Formula; Case; Method; Remark; Energy relative to the polar form [meV per 5-atom cell]
α-In₂Se₃-type In₂Te₃ monolayer; AbCaB stacking (octahedral metals, centred middle anion), cell fixed to the polar form; r²SCAN+rVV10; not checked against measurements; 196.04